DFT results

Compound, Symmetry, Theory, Remark, Magnetic moment [μB/atom]
Tc₂P, Pnma, DFT-r2SCAN, -, 0.00
CdAl₂GeAs₄, P-42m, DFT-r2SCAN, -, 0.00
PdPtGe, I-4m2, DFT-r2SCAN, -, 0.00
MgZr₁₆CdC₈Te₆, Pm, DFT-r2SCAN, -, 0.00
PbZn6Ga8Se20, I-4, r2SCAN+rVV10, -, 0.00
LaC₇, C2/m, r2SCAN+D4, -, 0.00
Cs2SnO3, Cmc21, DFT-HSE06, -, 0.00
Rb₂Cu₃O₄, R-3m, r2SCAN+U+rVV10, the magnetic order is undecided, 0.33